Calculated properties

Crystal, Symmetry, Case, Theory, Remark, Result
AuVSe3, Pm, -, r²SCAN+rVV10, -, formation energy -0.49 eV atom⁻¹
V2Cr2GaAl, P3m1, -, r²SCAN, -, volume per atom 14.2 Å3/atom
ScGeBO5, P6_3/mmc, -, r²SCAN, -, net magnetization 0.00 Bohr magnetons per atom
Hg2GeBi4, P2_1/m, -, r²SCAN+rVV10, -, formation energy 0.04 eV atom⁻¹
NiPd2Zn, I4/mmm, -, r²SCAN, -, crystal density 10.44 g/cm3; E_hull (compound itself excluded from the hull) 76 meV atom⁻¹; E_coh 3.86 eV atom⁻¹; DOS at E_F 0.41 per eV per atom
CoInTeO5, P1, -, r²SCAN+U+rVV10, -, net magnetization 0.00 Bohr magnetons per atom
Ni6CoMn8O23F, P1, -, r²SCAN, -, formation energy -1.76 eV atom⁻¹
VTlH, P4/nmm, -, r²SCAN, -, formation energy -0.14 eV atom⁻¹
Ac2NiMnO6, Fm-3m, -, r²SCAN+U, -, formation energy -2.84 eV atom⁻¹
Zr2Fe2In, Cmmm, (010) facet, r²SCAN, -, surface energy per unit area 1.52 J/m2
SnMoO4, C2, -, r²SCAN, -, crystal density 4.09 g/cm3; E_hull (compound itself excluded from the hull) 131 meV atom⁻¹; E_coh 5.23 eV atom⁻¹
GeSiSe4, C2/m, -, r²SCAN+rVV10, -, formation energy -0.40 eV atom⁻¹
C2N2S, Pbca, -, HSE06+D3, -, formation energy 0.70 eV atom⁻¹
Ti3RuGa2Ge3, P21, -, r²SCAN, the magnetic order is undecided, net magnetization 0.04 Bohr magnetons per atom
GeAs2S5, P63/mmc, -, r²SCAN+rVV10, -, volume per atom 20.1 Å3/atom
LiVF3, P6_322, -, r²SCAN, -, net magnetization 0.00 Bohr magnetons per atom